Calculated properties

formula & symmetry & method & result \\
\hline
K$_{2}$FeMo$_{2}$O$_{8}$·2H$_{2}$O & No. 2 & r2SCAN+U shifted to the HSE06 gap & refractive index at 589 nm (at 19° from c) 1.83; refractive index at 589 nm (at 37° from b) 1.90; refractive index at 589 nm (at 23° from a) 1.92 \\
Cs3RbCd2Cl8 & P-3m1 & r2SCAN + spin-orbit coupling & r2SCAN gap with the coupling 4.75 eV \\
F8 Hf1 Mn2 & No. 12 & r2SCAN+U & elastic constant (C46) 0.5 GPa \\
Cu3 O12 V4 Y1 & No. 12 & r2SCAN+U & electrons per atom (filled shells, O 2p) 5.0; band centre from the Fermi level (filled shells, O 2p) -4.64 eV \\